{"formula": "GaIn2AsSb2", "sg": "P3m1, #156", "case": "neutral interstitial In, 24-atom cell", "xc": "DFT (PBE)", "displacement d_max of the most displaced host atom [angstrom]": 2.667}
{"formula": "GeAsSe", "case": "neutral Se-on-Ge antisite (site 1 of 2) in a sheet, 24-atom cell, from the pure elements", "xc": "PBE+D3(BJ)", "formation enthalpy [eV]": 1.96}